Hf6NiTe2 (P31m); optB88-vdW; density of electronic states g(E) within roughly 0.4 eV on either side of the Fermi level 0.633 states/eV per atom
AgTl3Te2 (P2_1/c), cadmium incorporated on the thallium sublattice (12-fold site), on 1 of 12 sublattice sites; r2SCAN; energy of substitution 0.84 eV
Hf3Ti2S2Se8 (C2/m), 2D slab, 1 monolayer; rVV10; cleavage energy E_cl 0.40 J m-2
YLu5Ru4Ni2 (I4/mmm); r2SCAN; density of electronic states g(E) within roughly 0.4 eV on either side of the Fermi level 0.494 states/eV per atom; Voigt–Reuss–Hill shear modulus 56.04 GPa; E_VRH 145.5 GPa; alloy formation enthalpy from the P4/mmm parent compounds Y3Ru2Ni and Lu3Ru2Ni 4.460 meV atom⁻¹; Hill-averaged Poisson ratio 0.298; longitudinal wave speed c_L in a polycrystal 4.155 km s⁻¹
In10Sn4Bi (I4/m), neutral indium vacancy (10-fold site), 30 atoms/cell; PBEsol (remark: doubtful); density of electronic states g(E) within roughly 0.4 eV on either side of the Fermi level 0.398 states/eV per atom
La2Rh2In3(100) (C2/m), 4.7 Å slab; N12 (remark: doubtful: it includes the strain energy of another functional's geometry); E_surf 0.92 J m-2
TiCo2NiSi2(010) (P2_1/m), 7.3 Å slab; mBEEF; density of electronic states g(E) within roughly 0.2 eV on either side of the Fermi level 0.659 states/eV per atom
Y2RhSn(100) (P2_1/m), 17.4 Å slab; r2SCAN+D3(BJ); WF 3.84 eV
ordered Hf0.25Zr0.75Si2 (Cm); r2SCAN; transverse elastic wave velocity in the polycrystal 4.197 km s⁻¹; Θ_D (elastic) 540.5 K
TaCu2Al (P4mm); PBEsol; Θ_D (elastic) 369.7 K
Cu3Au-type MnPt3(311), 4.7 Å slab; LDA; density of electronic states g(E) within roughly 0.2 eV on either side of the Fermi level 1.178 states/eV per atom; spin polarisation of the electronic states near the Fermi level 26.93 %; largest single-site spin moment (m_max) 3.824 Bohr magnetons
Pt3AgCu8 (C2/m); PET-OMat-S (machine-learned potential) (remark: without LO-TO splitting); highest-frequency Γ mode without LO–TO splitting 239 1/cm
ZrTa2Si2 (P4/mbm); MACE-MPA-0 (machine-learned potential); average volume per atom 16.4 Å^3/atom
Ag4GeSb3Te8 (R-3m), neutral silver vacancy (site 2 of 2), 32-atom host supercell, chemical potentials taken from the elemental phases; r2SCAN-L (remark: doubtful: it includes the strain energy of another functional's geometry); defect formation enthalpy ΔH_f -0.06 eV
Ti4GaGeN2 (P-6m2); PBEsol; average volume per atom 12.6 Å^3/atom
MoSi5C6 (P3m1), gallium incorporated on the silicon sublattice (site 4 of 5), on 1 of 20 sublattice sites; MS-PBEl (remark: doubtful: it includes the strain energy of another functional's geometry); energy of substitution 2.05 eV
rhodium, substitutional tin dopant, on 1 of 27 sublattice sites; LAK; density of electronic states g(E) within roughly 0.4 eV on either side of the Fermi level 1.360 states/eV per atom
Ge2Mg2S3Te (Cm); B3LYP; calculated E_g 1.79 eV
Gd3AlO6 (Cmc2_1), neutral gadolinium vacancy (site 2 of 2), 40 atoms/cell; DD-r2SCANH (remark: doubtful); calculated max. energy gap near E_F 4.503 eV; calculated E_LUMO − E_HOMO 0.921 eV; total magnetic moment per cell 74 Bohr magnetons; largest single-site spin moment (m_max) 6.956 Bohr magnetons
TiAu2 (I4/mmm), palladium incorporated on the gold sublattice, on 1 of 18 sublattice sites; PET-OMat-S (machine-learned potential); energy of substitution -0.50 eV
zinc metavanadate (Amm2); PBEsol; lowest zone-center optical phonon frequency (negative if imaginary) 47.44 1/cm; mean electronic dielectric constant ε_∞ 4.126; orientationally averaged refractive index in the long-wavelength limit 2.031
TiPt (P4/mmm), neutral oxygen at an interstitial site, 32 atoms/cell; HSE06; density of electronic states g(E) within roughly 0.4 eV on either side of the Fermi level 0.723 states/eV per atom
LiTiIrSn (F-43m); HSE06; cell parameter a 6.248 Å; volumetric mass density 9.961 g/cc; average distance from each atom to its closest neighbor 2.705 Å; Li–neighbour distance averaged over the 8 closest atoms 2.705 Å
HfMn4In (F-43m), Zr substituting for Hf, 1 in 4; r2SCAN; cell parameter a 7.429 Å; doped-site bond distance d_avg, averaged over the 16 nearest neighbours 3.123 Å; ΔV_atom/V_atom 0.543 %
orthorhombic calcium zirconate, strontium incorporated on the zirconium sublattice, on 1 of 8 sublattice sites; HSE06; energy of substitution 8.98 eV
ScAl2Si (P4/mmm), gallium incorporated on the aluminum sublattice, on 1 of 16 sublattice sites; HSE06; energy of substitution -0.08 eV
TiSn3S8 (P3m1), phosphorus incorporated on the sulfur sublattice (site 6 of 8), on 1 of 24 sublattice sites; r2SCAN+D3(BJ)-ATM (remark: doubtful: the moment doesn't fit the electron count, so bands are partly filled on this k-mesh); total magnetic moment per cell 0.760 Bohr magnetons; largest single-site spin moment (m_max) 0.249 Bohr magnetons
Bi2Sb4Se4Te5 (P1); HSE06+D3(BJ); calculated max. energy gap near E_F 0.230 eV; calculated E_LUMO − E_HOMO 0.230 eV
Sb3AsSe6 (P2_1/m), tellurium incorporated on the arsenic sublattice, on 1 of 4 sublattice sites; OFR2; calculated E_LUMO − E_HOMO 0.000 eV
Ba2PN3(110) (Cmcm), 10.9 Å slab; r2SCAN; calculated minimum vertical band gap 1.250 eV
ordered In0.5Ga0.5Sn (P4/mmm), cadmium incorporated on the gallium sublattice, on 1 of 8 sublattice sites; r2SCAN+D3(BJ)-ATM (remark: doubtful: the k-mesh, or the interpolation on it, may be too coarse); energy of substitution 0.47 eV
LaRhGe (I41md), (110) surface, 6.1 Å film; HSE06; calculated E_g 0.00 eV